Calculations on Ca substituting for Zn in wurtzite ZnSe [P63mc] (1 in 24) with DFT-HSE06 yield an energy of substitution of -1.6 eV. With DFT-r2SCAN, we obtain for a neutral La-site vacancy (14-fold site) in La$_{5}$Zn$_{2}$Sn [I4/mcm, #140] (32-atom supercell) a near-Fermi-level density of states (DOS, window half-width ≈ 0.4 eV) of 1.146 states/eV per atom.